Simulation summary

Within r²SCAN, migration of the ruthenium vacancy along the Σ3 (111)/[1-10] symmetrical tilt boundary in RuAl with the CsCl structure (remark: not checked against measurements) is found to have a segregation energy from the same defect in bulk RuAl (negative if bound) of -0.66 eV.